DFT results

formula	case	theory	remark	gallium-71 quadrupolar coupling C_Q [MHz]	electric field gradient asymmetry parameter
a-InGaZnO4 (low density, 5.24 g/cc)	Ga atom (bonded to 4 O; 1.84 Å from the defect) at an O vacancy (charge 0; the missing O was bonded to 1 In, 2 Ga and 1 Zn; nearest metals Zn at 1.7 Å, Ga at 1.8 Å, Ga at 1.9 Å, In at 2.5 Å and Zn at 3.7 Å)	DFT-r2SCAN	such values missed their lab check; a learned potential made the glass	-11.8	0.84